monoclinic Ba2CaUO6 (P2_1/c, #14), (010) surface, film thickness 12.2 Å / HSE06 / EA: 2.17 eV
tetragonal CuAlSe2 (P4_2/m, #84), (101) surface, film thickness 12.5 Å / LDA / calculated band-gap energy: 2.11 eV; vs measured: bulk CuAlSe2 (chalcopyrite, I-42d): band gap 2.71 eV
monoclinic Pt3Sn4 (C2/m, #12), (001) surface, film thickness 5.4 Å / HSE12s / workfunction: 4.61 eV
orthorhombic TaNbCo (Fmmm, #69), (110) surface, film thickness 6.4 Å / r2SCAN / average nearest-neighbor distance: 2.491 angstrom / film thickness measured between the outermost atomic centers: 5.279 angstrom / minimum interatomic distance: 2.425 angstrom
triclinic HfTi3Mo4C8 (P-1, #2), Si_C (site 2 of 3), substitution level 1/24 / HSE06 (remark: doubtful: the cell isn't fully relaxed) / density of states within about 0.4 eV of the Fermi energy: 0.196 states/eV per atom
tetragonal La2Pd4As3P (P-4m2, #115), Au_Pd (site 1 of 3), substitution level 1/16 / r2SCAN+SOC / density of states within about 0.4 eV of the Fermi energy: 0.348 states/eV per atom
Bi2Se3 (R-3c), (0001) surface, 13.0 Å film / r2SCAN / calculated direct band gap: 1.242 eV; vs measured: bulk Bi2Se3 (tetradymite, R-3m): band gap 0.27 eV (298 K)
orthorhombic La2IrPt3Ga4 (C222, #21), Si_Ga (site 3 of 3), substitution level 1/12 / rMS-RPBEl (remark: doubtful: it includes the strain energy of another functional's geometry) / substitution energy: -0.73 eV
tetragonal HfZrGa6 (P4/mmm, #123), neutral V_Ga (next to 8 Ga, 2 Hf and 2 Zr), supercell size: 32 atoms / HSE12s / density of states within about 0.4 eV of the Fermi energy: 0.321 states/eV per atom
double perovskite Ba2LuSbO6, neutral He_i, 40-atom supercell, elemental reference states / LAK (remark: doubtful: it includes the strain energy of another functional's geometry) / defect formation energy: 1.68 eV
trigonal Na2SrO2 (P-3m1, #164), (11-20) surface, film thickness 5.6 Å / TM / EA: 2.11 eV
tetragonal CaSc4Ga5 (P4/mmm, #123), (110) surface, film thickness 9.5 Å / PBEsol / workfunction: 3.60 eV